S on O's site next to Zr on Hf's site in monoclinic HfO2 (space group P21/c) (charge -1, spin 1/2, on the O site with 3 Hf at a mean 2.08 Å, about C1 symmetry, nucleus: Hf with 7 O at 2.05 to 2.25 Å, 3.3 Å from the atom with the most spin) was studied in r²SCAN on HSE06 geometries, where its N↑ − N↓ in the atom's Voronoi cell equals 0.033 electrons. Within HSE06, a silver atom occupying a silicon lattice site in zinc blende SiGe (an ordered alloy, charge +1, spin 1, about Cs symmetry, nucleus: Ag with 4 Ge at 2.52 to 2.58 Å, part of the defect, 2.52 Å from the atom with the most spin) is found to have a N↑ − N↓ in the atom's Voronoi cell of 0.282 electrons, a spin-up minus spin-down s occupation in the atom's PAW sphere of -0.003 electrons, an integrated p spin density inside the atomic PAW sphere of 0.047 electrons and an atomic d spin population ρ<sub>d</sub> (PAW sphere) of 0.047 electrons. A carbon atom occupying an oxygen lattice site paired with a nitrogen atom occupying an oxygen lattice site in ZrHfO<sub>4</sub> (space group #7) (polar orthorhombic phase, Hf and Zr in alternate (001) planes, charge 0, spin 1/2, on the O site with 2 Hf and 2 Zr at a mean 2.19 Å and the O site with 2 Hf and 2 Zr at a mean 2.19 Å, about C1 symmetry, nucleus: Hf with 6 O at 2.02 to 2.26 Å and 1 N at 2.56 Å, 3.6 Å from the atom with the most spin) was studied in DD-PBE0 on HSE06 geometries, where its N↑ − N↓ in the atom's Voronoi cell equals 0.023 electrons. Within r²SCAN on HSE06 geometries, a scandium atom occupying a silicon lattice site paired with a vanadium atom occupying a silicon lattice site in 4H-SiC (4H polytype, charge +1, spin 1/2, on the quasi-cubic site of Si and the quasi-cubic site of Si, about C1 symmetry, nucleus: C with 4 Si at 1.90 to 1.95 Å and 1 Sc at 2.94 Å, 3.17 Å from the atom with the most spin) is found to have a N↑ − N↓ in the atom's Voronoi cell of 0.030 electrons. As on Ga's site next to O on As's site in zinc-blende GaAs (space group F-43m) (charge 0, spin 1/2, about C3v symmetry, nucleus: Ga with 4 As at 2.45 to 2.49 Å, 6.82 Å from the atom with the most spin, mean of 6 alike) was studied in HSE06 (remark: this charge is never the stable one; the cell is far too small for this state), where its N↑ − N↓ in the atom's Voronoi cell equals 0.014 electrons, its spin-up minus spin-down s occupation in the atom's PAW sphere equals 0.007 electrons, its integrated p spin density inside the atomic PAW sphere equals 0.004 electrons and its atomic d spin population ρ<sub>d</sub> (PAW sphere) equals 0.001 electrons. Within DD-PBE0 on HSE06 geometries, gallium on a lattice site paired with interstitial manganese in Si-I (charge +1, spin 5/2, about C3v symmetry, nucleus: Si with 3 Si at 2.35 to 2.40 Å, 1 Ga at 2.49 Å and 1 Mn at 2.71 Å, 2.71 Å from the atom with the most spin, mean of 3 alike) is found to have a N↑ − N↓ in the atom's Voronoi cell of 0.071 electrons. Within PBEsol on HSE06 geometries, a lanthanum atom occupying a zirconium lattice site paired with a lanthanum atom occupying a zirconium lattice site in monoclinic ZrO<sub>2</sub> (charge -1, spin 1/2, about C1 symmetry, nucleus: La with 7 O at 2.25 to 2.44 Å, part of the defect, 4.38 Å from the atom with the most spin) (remark: this charge is never the stable one) is found to have a N↑ − N↓ in the atom's Voronoi cell of 0.004 electrons. A bismuth atom occupying a tin lattice site in rutile SnO<sub>2</sub> (space group #136) (charge 0, spin 1/2, about D2h symmetry, nucleus: Sn with 6 O at 2.04 to 2.08 Å, 3.78 Å from the atom with the most spin, mean of 4 alike) was studied in PBEsol on HSE06 geometries, where its N↑ − N↓ in the atom's Voronoi cell equals 0.005 electrons. Within PBEsol on HSE06 geometries, F on O's site next to Mg on Ti's site in tetragonal SrTiO3 (space group I4/mcm) (charge 0, spin 1/2, on the O site with 4 Sr and 2 Ti at a mean 2.49 Å, about C1 symmetry, nucleus: F with 1 Mg at 2.02 Å, 1 Ti at 2.13 Å and 2 Sr at 2.63 Å, part of the defect, 2.84 Å from the atom with the most spin) (remark: this charge is never the stable one; some of the distortion may be the host's own) is found to have a N↑ − N↓ in the atom's Voronoi cell of -0.001 electrons. Within HSE06, interstitial iron in diamond-cubic Ge (space group #227) (at the measured lattice, charge +1, spin 3/2, about C3v symmetry, nucleus: Ge with 4 Ge at 2.43 to 2.44 Å, 4.99 Å from the atom with the most spin) is found to have a N↑ − N↓ in the atom's Voronoi cell of 0.013 electrons, a spin-up minus spin-down s occupation in the atom's PAW sphere of 0.002 electrons and an integrated p spin density inside the atomic PAW sphere of 0.009 electrons. Sn on Y's site in cubic Y2O3 (space group Ia-3) (charge 0, spin 1/2, on the Y site with 6 O at a mean 2.28 Å, about S6 symmetry, nucleus: Y with 6 O at 2.25 to 2.33 Å, 3.51 Å from the atom with the most spin, mean of 6 alike) was studied in DD-PBE0 on HSE06 geometries (remark: this charge is never the stable one), where its N↑ − N↓ in the atom's Voronoi cell equals 0.007 electrons. Within HSE06, a boron atom occupying a silicon lattice site paired with a missing oxygen atom in zircon-type HfSiO<sub>4</sub> (charge 0, spin 1/2, about Cs symmetry, nucleus: Hf with 7 O at 2.10 to 2.26 Å, with the most spin) is found to have a N↑ − N↓ in the atom's Voronoi cell of 0.330 electrons, a spin-up minus spin-down s occupation in the atom's PAW sphere of 0.006 electrons, an integrated p spin density inside the atomic PAW sphere of 0.009 electrons and an atomic d spin population ρ<sub>d</sub> (PAW sphere) of 0.163 electrons. Si on La's site next to a vacancy of O in hexagonal La2O3 (space group P-3m1) (charge 0, spin 1/2, on the O site with 4 La at a mean 2.39 Å, about Cs symmetry, nucleus: La with 6 O at 2.38 to 2.76 Å, with the most spin, mean of 2 alike) was studied in DD-PBE0 on HSE06 geometries (remark: this charge is never the stable one), where its N↑ − N↓ in the atom's Voronoi cell equals 0.185 electrons. Within DD-PBE0 on HSE06 geometries, Sc on Al's site next to interstitial H in wurtzite AlN (space group P63mc) (charge 0, spin 1/2, about Cs symmetry, nucleus: Sc with 1 H at 2.03 Å and 4 N at 2.05 to 2.11 Å, part of the defect, 2.03 Å from the atom with the most spin) (remark: this charge is never the stable one) is found to have a N↑ − N↓ in the atom's Voronoi cell of 0.024 electrons. An iron atom occupying a titanium lattice site in rutile TiO<sub>2</sub> (space group #136) (charge -1, spin 5/2, about D2h symmetry, nucleus: Ti with 6 O at 1.90 to 2.05 Å, 3.51 Å from the atom with the most spin, mean of 4 alike) was studied in DD-PBE0 on HSE06 geometries, where its N↑ − N↓ in the atom's Voronoi cell equals 0.015 electrons.